{"formula": "SeTeW", "sg": "R3m, #160", "xc": "MACE-MPA-0+D3(BJ) (machine-learned potential)", "E_form [eV/atom]": -0.3}
{"formula": "FeScInS4", "sg": "Imma", "xc": "DFT (PBE)", "E_form [eV/atom]": -0.9}
{"formula": "As2Zr", "sg": "Pnma, #62", "xc": "DFT-LDA", "E_form [eV/atom]": -0.9}
{"formula": "MoTe4Ti", "sg": "P-6m2, #187", "xc": "rev-vdW-DF2", "E_form [eV/atom]": -0.4}
{"formula": "anatase HfO2", "sg": "I41/amd, #141", "xc": "MACE-MPA-0 (machine-learned potential)", "E_form [eV/atom]": -3.7, "expt.": "HfO2 (monoclinic, P21/c): formation enthalpy -1144.7 kJ/mol (298 K)"}
{"formula": "L12 Au3Pt", "sg": "Pm-3m, #221", "xc": "PET-MAD-S 1.6 (machine-learned potential)", "E_form [eV/atom]": 0.0}
{"formula": "InAl3O6", "sg": "Cm", "xc": "SevenNet-0 (machine-learned potential)", "E_form [eV/atom]": -2.6}
{"formula": "Ge2SiTe2Zn", "sg": "R3m, #160", "xc": "DFT-LDA", "remark": "doubtful: it includes the strain energy of another functional's geometry", "E_form [eV/atom]": 0.0}
{"formula": "O4VW", "sg": "Pc, #7", "xc": "DFT (PBE)", "E_form [eV/atom]": -2.0}
{"formula": "Y3ScSi6N8O6", "sg": "Cm", "xc": "DFT (r2SCAN)", "remark": "doubtful: it includes the strain energy of another functional's geometry", "E_form [eV/atom]": -2.3}
{"formula": "CsTiI3", "sg": "Pm-3m", "xc": "RPBE", "remark": "doubtful: it includes the strain energy of another functional's geometry", "E_form [eV/atom]": -0.9}
{"formula": "Ga4S5Se2TeTl4", "sg": "Pm, #6", "xc": "PET-OMAD-S (machine-learned potential)", "E_form [eV/atom]": -0.5}
{"formula": "AlInN5Sc3", "sg": "Cm, #8", "xc": "PET-MAD-S 1.6+D3(BJ) (machine-learned potential)", "E_form [eV/atom]": -1.6}
{"formula": "ordered Sn0.5Ge0.5C", "sg": "P21/m, #11", "xc": "DFT (PBE)", "E_form [eV/atom]": 0.7}
{"formula": "GaTe2Tl", "sg": "I4/mcm, #140", "xc": "SevenNet-l3i5 (machine-learned potential)", "E_form [eV/atom]": -0.4}
{"formula": "CSi5", "sg": "C2/m", "xc": "DFT-LDA", "E_form [eV/atom]": 0.3}
{"formula": "L12 AuTi3", "xc": "DFT (PBEsol)", "E_form [eV/atom]": -0.3}
{"formula": "ordered W0.5Mo0.5O2", "case": "two-dimensional structure", "xc": "DFT (PBEsol)", "E_form [eV/atom]": -2.0}
{"formula": "AsGa2In3P4", "sg": "R3m, #160", "xc": "SevenNet-l3i5 (machine-learned potential)", "E_form [eV/atom]": -0.3}
{"formula": "chalcopyrite InLiSe2", "xc": "DFT (r2SCAN)", "E_form [eV/atom]": -1.1}
{"formula": "MgCu2SiSe4", "sg": "Pmn21", "xc": "DFT (PBE)", "remark": "doubtful: it includes the strain energy of another functional's geometry", "E_form [eV/atom]": -0.5}
{"formula": "MnFe3", "sg": "Cmmm", "xc": "DFT-LDA", "remark": "doubtful: it includes the strain energy of another functional's geometry", "E_form [eV/atom]": 0.1}
{"formula": "Pb2MoWO8", "sg": "I-4", "xc": "DFT (r2SCAN)", "E_form [eV/atom]": -2.1}
{"formula": "Hf6ZrInN8", "sg": "Fm-3m", "xc": "DFT (PBE)", "remark": "doubtful: it includes the strain energy of another functional's geometry", "E_form [eV/atom]": -1.5}
{"formula": "BiSbSe2Te", "case": "two-dimensional structure", "xc": "DFT (PBE)", "E_form [eV/atom]": -0.2}
{"formula": "ordered FeGe0.5Si0.5", "sg": "P-6m2, #187", "xc": "DFT-LDA", "remark": "doubtful: it includes the strain energy of another functional's geometry", "E_form [eV/atom]": -0.3}
{"formula": "C5Hf2Ta3", "sg": "Immm, #71", "xc": "PET-OMat-S (machine-learned potential)", "E_form [eV/atom]": -0.8}
{"formula": "Na2NbO6Ta", "sg": "R3, #146", "xc": "SCAN", "remark": "doubtful: it includes the strain energy of another functional's geometry", "E_form [eV/atom]": -2.9}
{"formula": "ordered Zr0.5Ti0.5Se2", "sg": "P2/m, #10", "xc": "DFT-LDA", "E_form [eV/atom]": -1.3}
{"formula": "Hf3S3Se2Te", "sg": "P31m, #157", "xc": "PBE+D3(BJ)", "E_form [eV/atom]": -1.4}
{"formula": "FeNiGe2", "sg": "Pmn21", "xc": "DFT (PBEsol)", "E_form [eV/atom]": -0.3}
{"formula": "Laves phase Cu3Mg2Si", "xc": "AM05", "remark": "doubtful: it includes the strain energy of another functional's geometry", "E_form [eV/atom]": -0.3}